Simulation summary

InGaZnO$_{4}$ (amorphous, low density, 5.53 g/cm³), In atom (neighbours O at 2.07, 2.14, 2.32 and 2.52 Å; H at 1.69 Å; nearest metal Zn at 3.17 Å; 1.69 Å from the defect) at an O vacancy holding two H (charge 0; as two H on metals; the missing O was bonded to 2 In and 2 Zn; nearest metals In at 2.0 Å, Zn at 2.2 Å, In at 2.3 Å, Zn at 2.5 Å and Zn at 3.5 Å)
functional: HSE06 ΔSCF on r2SCAN geometries
remark: not checked against measurements; a learned potential made the glass
core-level In 3d binding-energy shift (relative to its element's mean in the defect-free film): -0.05 eV